First-principles data

## monoclinic ordered BaAgI₀.₅Br₂.₅ (Cm, No. 8)
HISS results
remark: doubtful: it includes the strain energy of another functional's geometry
E_mix (ref. BaAgI₃ and BaAgBr₃, both C2/m): 7.120 meV/atom